Simulation summary

Calculations on La2S3 (space group I-42d) with r²SCAN+rVV10 yield a nearest neighbours (La–S) of 2.88 Å. Calculations on tetragonal AlTa5W4 (space group P4/mmm) with DFT (r2SCAN) yield a nearest neighbours (Ta–W) of 2.74 Å and a nearest neighbours (Ta–Al) of 2.79 Å. Calculations on tetragonal AlCo2SbTa2 (space group I-42d) with DFT (r2SCAN) yield a nearest neighbours (Ta–Co) of 2.46 Å, a nearest neighbours (Co–Al) of 2.51 Å and a nearest neighbours (Co–Sb) of 2.53 Å. With r²SCAN+rVV10, we obtain for monoclinic C10H10Cl4I2N2O2U (space group C2/m) a nearest neighbours (N–H) of 1.03 Å, a nearest neighbours (H–C) of 1.08 Å, a nearest neighbours (C–C) of 1.38 Å, a nearest neighbours (U–O) of 1.78 Å, a nearest neighbours (C–I) of 2.08 Å and a nearest neighbours (H–Cl) of 2.41 Å. With DFT (r2SCAN), we obtain for Au2Ga2Sn (space group P63/mmc) a nearest neighbours (Au–Ga) of 2.60 Å and a nearest neighbours (Au–Sn) of 2.87 Å. Calculations on tetragonal Mn2NbTi3 (space group P4/mmm) with DFT (r2SCAN) yield a nearest neighbours (Ti–Mn) of 2.55 Å and a nearest neighbours (Ti–Nb) of 2.91 Å. Calculations on triclinic HgI6Tl2U (space group P1) with r²SCAN+U yield a nearest neighbours (U–I) of 3.00 Å and a nearest neighbours (Tl–Hg) of 3.30 Å. Calculations on monoclinic As4Hf2NiPd3Zr (space group Pm) with DFT (r2SCAN) yield a nearest neighbours (Ni–As) of 2.40 Å, a nearest neighbours (Pd–As) of 2.50 Å, a nearest neighbours (Hf–As) of 2.59 Å and a nearest neighbours (Zr–As) of 2.75 Å.